Calculated properties

1. CdZnNb2S7 in C2, +0.75% biaxial strain in the (001) plane: PET-OMat-S+D3(BJ) (machine-learned potential) average volume per atom 23.7 Å³ per atom
2. In₂B₂PSbAs₂ in C2, no. 5: PET-OMAD-S (machine-learned potential) θD from elastic constants 348.7 K